Simulation summary

| crystal | case | theory | d(H_ads–Si_surf), shortest [Å] | d(H_ads–Nb_surf), shortest [Å] |
|---|---|---|---|---|
| H* on Si-terminated NbSi$_{2}$(10-12) with SiCl* preadsorbed at a coverage of 3.9 nm⁻² | 1.53 nm² of surface per periodic cell | rev-vdW-DF2 | 1.66 | 2.03 |